First-principles data

isolated Ti atom on substrate-free 1H-MoS₂ single layer with a same-side S vacancy pair on nearest-neighbour sites of the upper face by HSE06+rVV10 on r2SCAN+rVV10 geometries (remark: not checked against measurements; from below, a trap on the path costs more to leave) => barrier to pass through the sheet from where it lands (from above) 3.07 eV, barrier to pass through the sheet from where it lands (from below) 1.61 eV
single Mo adatom on free-standing pristine monolayer 1H-MoS₂ under 4% biaxial tensile strain by HSE06+rVV10 on r2SCAN+rVV10 geometries (remark: not checked against measurements; may not be converged; a trap on the path costs more to leave; assumes that the spin changes freely) => barrier to pass through the sheet from where it lands 0.10 eV